First-principles data

With RPBE//r²SCAN+rVV10, we obtain for the reaction O-Hf(MeCp)2(OMe)* + NH3 → O-Hf(MeCp)2(NH2)* + MeOH (co-reactant's ligand exchange; following O-H* + Hf(MeCp)2Me(OMe) → O-Hf(MeCp)2(OMe)* + CH4; the grafted Hf is bonded to one O of the surface) on OH-terminated α-cristobalite SiO₂(101), 4.9 single SiOH/nm² (1.63 nm² supercell) (remark: r2SCAN+rVV10 missed its lab check on barriers; a higher saddle may lie on the way; a lower path may exist) an activation barrier (from the adsorbed state) of 1.71 eV, a transition-state energy (relative to the separated reactants) of 1.57 eV and a reverse barrier (from an intermediate) of 1.18 eV.
Calculations on the etch step H2O2(g) → H2O (near the surface, with no covalent bond to it) + O (on the site's own Si and its neighbour Si), with the surface's Si-Si parted (the first reaction of H2O2 near the Si-H end group's bond of (*Si)2(*SiH)SiH) on H-terminated Si(100)-(2×1), one H per dimer atom (1.18 nm² supercell) with RPBE//r²SCAN+rVV10 (remark: r2SCAN+rVV10 missed its lab check on barriers; another bond may react more easily) yield an activation barrier (from the adsorbed state) of 0.69 eV, a transition-state energy (relative to the separated reactants) of 0.84 eV, a reverse barrier of 5.36 eV and an overall barrier (largest rise from any state to a later one) of 0.84 eV.
Calculations on the reaction CH3* + H* → CH4(g) (recombinative desorption) at two bonded surface atoms (Ga-CH3 and N-H) on otherwise clean GaN(10-10), strained by +3.0% in its plane (1.40 nm² cell) with ωB97M-V//r²SCAN+rVV10 (remark: r2SCAN+rVV10 missed its lab check on barriers) yield an activation barrier of 2.55 eV and a reverse barrier (from the adsorbed products) of 1.14 eV.
With optB88-vdW//r²SCAN+rVV10, we obtain for the reaction SiMe2Cl2 → SiC2H6* + Cl* + Cl* (in which further bonds part too; SiMe2Cl2 = dichlorodimethylsilane) on bare tungsten(110) (surface cell area 1.13 nm²) (remark: r2SCAN+rVV10 missed its lab check on barriers) an activation barrier (from the adsorbed state) of 0.43 eV and a transition-state energy (relative to the separated reactants) of -0.30 eV.
With HSE06-D3(BJ)//r²SCAN+rVV10 with a CCSD(T) cluster correction, we obtain for the etch step (*Si)2SiF2 + HF(g) → (*Si)SiF3 + *SiH (HF breaking the Si-Si back bond; once the site has reacted with 1 HF) on H/Si₀.₅Ge₀.₅(100)-(2×1) at a coverage of one H on each dimer atom (Si site with initial bond lengths Si–F 1.60 and 1.61 Å, Si–Si 2.34 and 2.35 Å, cleavage of the 2.35 Å bond, 1.22 nm² surface cell) (remark: r2SCAN+rVV10 missed its lab check on barriers; a lower path may exist; one random arrangement of the alloy) an activation barrier (from the adsorbed state) of 1.92 eV, a transition-state energy (relative to the separated reactants) of 1.68 eV and a reverse barrier of 2.95 eV.
With r²SCAN+rVV10, we obtain for the reaction Zr(NMe2)4 → C8H23N4Zr* + H* (by C-H scission, on the surface's metal atoms; Zr(NMe2)4 = tetrakis(dimethylamido)zirconium) at a full inhibitor layer of aniline (bound by aniline → C6H6N* + ½ H2; 4.5 per nm²) on clean TiN(100) (surface cell area 1.78 nm²) (remark: not checked against measurements; a higher saddle may lie on the way; an unconfirmed saddle; its electronic state is in doubt) an activation barrier (from the adsorbed state) of 3.03 eV.
Calculations on the reaction N-H* + Sn(NMe2)4 → N-Sn(NMe2)3* + HNMe2 (first ligand exchange) on NH₂/H-terminated AlN(10-10), with one NH₂ per surface Al and one H per surface N (0.93 nm² supercell) with HSE06-D3(BJ)//r²SCAN+rVV10 (remark: r2SCAN+rVV10 missed its lab check on barriers; a higher saddle may lie on the way; a lower path may exist; crowded by its periodic images) yield an activation barrier (from the adsorbed state) of 0.98 eV, a transition-state energy (relative to the separated reactants) of 0.03 eV, a reverse barrier (from the adsorbed products) of 0.58 eV and an overall barrier (largest rise from any state to a later one, desorption included) of 0.98 eV.
With ωB97M-V//r²SCAN+rVV10, we obtain for the reaction BuSH → SBu* + H* (by S-H scission, opening one of the surface's Si-N bonds; BuSH = butanethiol) on a-Si₃N₄ with 4.3 NH₂/nm² and 4.3 NH/nm² (surface cell area 1.16 nm²) (remark: r2SCAN+rVV10 missed its lab check on barriers; its edge-sharing tetrahedra may be unusually reactive; one patch of a glass that a learned potential made; the slab has a lower form) an activation barrier (from the adsorbed state) of 0.77 eV and a transition-state energy (relative to the separated reactants) of 0.00 eV.
With ωB97M-V//r²SCAN+rVV10, we obtain for the reaction CH3O3S* + H2 → MeSO3H + H* at a full inhibitor layer of methanesulfonic acid (bound by MeSO3H + OH* → CH3SO3* + H2O; 3.6 per nm²) on non-crystalline Al₂O₃ with 7.2 surface OH groups per square nanometer (surface cell area 1.11 nm²) (remark: r2SCAN+rVV10 missed its lab check on layers' densities and losses; a lower path may exist; one patch of a glass that a learned potential made; the reference surface relaxed to a lower form; the slab has a lower form) an activation barrier (from the adsorbed state) of 2.21 eV and a transition-state energy (relative to the separated reactants) of 2.13 eV.
With rev-vdW-DF2//r²SCAN+rVV10, we obtain for the reaction O-[C5H13O2Si]* + Hf(OtBu)4 → O-Hf(OtBu)3* + [C5H13O2Si]OtBu* (Hf(OtBu)4 = tetrakis(tert-butoxo)hafnium) at a full inhibitor layer of trimethoxy(propyl)silane (bound by Si(nPr)(OMe)3 + H* → SiC5H13O2* + CH4O; 2.5 per nm²) on non-crystalline HfO₂ with 6.7 surface OH groups per square nanometer (surface cell area 1.19 nm²) (remark: not checked against measurements; a higher saddle may lie on the way; an unconfirmed saddle; crowded by its periodic images; one patch of a glass that a learned potential made) an activation barrier (from the adsorbed state) of 3.39 eV.
Calculations on the reaction Ge-H* + TiCl4 → Ge-TiCl3* + HCl (ligand exchange on a hydrogen-ended surface) on Ge(100)-(2×1):H, one H per surface dimer atom (1.28 nm² supercell) with RPBE//r²SCAN+rVV10 (remark: not checked against measurements) yield an activation barrier (from the adsorbed state) of 1.41 eV, a transition-state energy (relative to the separated reactants) of 1.91 eV, a reverse barrier (from the adsorbed products) of 0.31 eV and an overall barrier (largest rise from any state to a later one, desorption included) of 1.91 eV.
Calculations on the reaction H* + H* → H2(g) (recombinative desorption) at neighbouring atoms of two dimers in one row (Si-H and Si-H) on H-terminated Si(001)-(2×1) with a single C atom as the dimer partner of the first atom (2.36 nm² supercell) with RPBE//r²SCAN+rVV10 (remark: r2SCAN+rVV10 missed its lab check on barriers) yield an activation barrier of 2.18 eV, a reverse barrier (from the adsorbed products) of 0.01 eV and an overall barrier (largest rise from any state to a later one, desorption included) of 2.18 eV.